{"compound": "Ag₂Ga₃", "space_group": "#15", "method": "r2SCAN", "silver electric field gradient (Vzz) [×10²¹ V/m²]": -3.66, "EFG asymmetry (Ag)": 0.34}
{"compound": "RuCuZn₆", "space_group": "#65", "method": "r2SCAN", "ruthenium electric field gradient (Vzz) [×10²¹ V/m²]": -3.25, "EFG asymmetry (Ru)": 0.17, "magnitude of the Ru quadrupole coupling constant [MHz]": 36.2, "highest zero-field quadrupole resonance frequency of the Ru nuclei [MHz]": 10.8, "copper electric field gradient (Vzz) [×10²¹ V/m²]": 2.82, "EFG asymmetry (Cu)": 0.34}